At the r2SCAN level, BaZn(SeO3)2 [P21/c] shows an rms vibrational amplitude of barium along a single axis at T = 0 K of 0.041 Å, an rms vibrational amplitude of zinc along a single axis at T = 0 K of 0.048 Å, an rms vibrational amplitude of selenium along a single axis at T = 0 K of 0.043 Å and an rms vibrational amplitude of oxygen along a single axis at T = 0 K of 0.069 Å.
According to r2SCAN+rVV10, CuIn5Te8 [#111] has an average self-force constant of Cu of 59 N/m, an average self-force constant of In of 112 N/m and an average self-force constant of Te of 99 N/m.
According to r2SCAN, ZnV2O6 [#2] (for T = 300 K) has a cubic anharmonic force as a percentage of the harmonic force at classical thermal displacements of 15, a four-phonon percentage of the total scattering rate of heat-carrying phonons of 8 and a tunnelling contribution as a percentage of thermal conductivity of 19.
At the HSE06 + SOC level, n-type carriers in ordered Hg0.25Cd0.75Te [#121] shows a S at carrier concentration 1e+18 cm⁻³ and T = 600 K of -262 uV/K and a S at carrier concentration 1e+19 cm⁻³ and T = 600 K of -106 uV/K.
At the r2SCAN + SOC level, n-type carriers in AgAlSeS [#9] shows a maximum S²σ/τ at 300 K of 1.8 ×10¹⁰ W/(m K² s), a maximum S²σ/τ at 600 K of 5.0 ×10¹⁰ W/(m K² s) and a maximum S²σ/τ at 900 K of 9.0 ×10¹⁰ W/(m K² s).
According to r2SCAN and r2SCAN+rVV10, MoSe2 [#187] (remark: signs depend on the cell's orientation) has a r22^ion of 0.12 pm/V.
According to r2SCAN + SOC, holes in the valence band of 2H-MoSeS [#186] (remark: The undoped crystal's own electrons and holes change the coefficient by 10 μV/K or more up to 10¹⁸ per cm³ at 900 K, and the second set's often at heavier doping and lower temperature too. Those values hang on the gap, and on giving electrons and holes the same relaxation time. r2SCAN usually makes a gap too narrow. HSE06 gives these bands a gap of 1.35 eV) has a maximum S²σ/τ at 300 K of 4.0 ×10¹⁰ W/(m K² s), a maximum S²σ/τ at 600 K of 11 ×10¹⁰ W/(m K² s) and a maximum S²σ/τ at 900 K of 21 ×10¹⁰ W/(m K² s).
According to r2SCAN+rVV10, Ag2AsPSe4 [#1] (remark: without LO-TO splitting) has a highest Γ-point phonon frequency of 376 cm⁻¹.